DFT results

formula, system, functional, remark, result
amorphous SiO2 with a surface OH density of 4.1 nm⁻², "Si atom (in a molecule with no bond to the surface; bonded to 2 H and 2 N) of intact adsorbed SiH2(NEt2)2, coverage 0.69 per nm²", PBEsol ΔSCF on r²SCAN+rVV10 geometries, "not checked against measurements; one small patch, and a learned potential made the glass; the surface is metastable, as it has a lower form", core-level Si 2p3/2 binding-energy shift (relative to Si bonded to 2 H and 2 N in gaseous SiH2(NEt2)2) 0.15 eV
gas-phase dissociative electron attachment e⁻ + MoMe(CO)2 → MoMe(CO)⁻ + CO, -, PBE0-D3(BJ)//ωB97X-D3(BJ), not checked against measurements; a ground state's spin is unsure, thermochemical onset at 0 K 0.92 eV